First-principles data

compound, space group, theory, result, measured
rhombohedral GeSe, "R3m, rhombohedral", r2SCAN+rVV10, mass density 5.49 g/cm³; atomisation energy per atom 3.57 eV/atom, "GeSe (Pnma): density 5.6 g/cm³, cohesive energy 642 kJ/mol (heats of formation)"
MgMnTeO6, P312, r2SCAN+U, calculated smallest direct gap 2.84 eV; calculated band-gap energy (incl. SOC) 2.60 eV, -
Ti₃Zn₂O₈, "C2/m, monoclinic", r2SCANh, calculated smallest direct gap 3.79 eV; mass density 4.66 g/cm³; decomposition energy ΔEd (compound minus competing phases) 48 meV/atom, "ZnTi1.5O4 (alloy, spinel, Fd-3m): density 4.52 g/cm³ (X-ray density)"
CdMg₂Te₃, "P4₂/mmc, tetragonal", HSE06, calculated band-gap energy 2.37 eV, -